We ran r2SCAN+rVV10 on polar orthorhombic (Pca21) Hf0.5Zr0.5O2 with Ge on 6.25% of the cation sites (zero external stress, random alloy modelled by one Hf15Zr15Ge2O64 SQS) and found that its Born effective charge Z* of Ge (average) is 4.43 e, its Born effective charge Z* of Hf (average) is 5.24 e, its Born effective charge Z* of Zr (average) is 5.31 e and its Born effective charge Z* of O (average) is -2.61 e. We ran r2SCAN+rVV10 on polar orthorhombic (Pca21) Hf0.5Zr0.5O2 with Ge on 6.25% of the cation sites ((001) layer biaxially strained by 0%, one Hf15Zr15Ge2O64 quasirandom cell, no configurational averaging) and found that its Born effective charge Z* of Ge (average) is 4.43 e, its Born effective charge Z* of Hf (average) is 5.24 e, its Born effective charge Z* of Zr (average) is 5.31 e and its Born effective charge Z* of O (average) is -2.61 e.